Computed values

Compound  System  Theory  Remark  r_min(projectile–Ge) over the trajectory [angstrom]  Largest kinetic energy acquired by a recoiling Si atom of the target [eV]  Largest kinetic energy acquired by a recoiling Ge atom of the target [eV]
bare Si0.5Ge0.5(100), with buckled dimers (p(2×2))  one impact of a neutral 15 eV Ar atom, incident along the normal, aimed at a point 0.1 Å from the highest atom, which is Ge, on a line that passes 0.09 Å from Ge at the top and 1.84 Å from Ge 1.7 Å below the top, slab at 0 K  r2SCAN molecular dynamics  one trajectory, not a mean  1.64  2.56  11.76